DFT results

1. NaYP2O7 [P21], Sb substituting for P (site 1 of 2), 1 in 8: DFT-PBEsol substitution energy 5.1 eV
2. KGeO6I [P312]: r2SCAN+rVV10 formation energy -1.3 eV atom⁻¹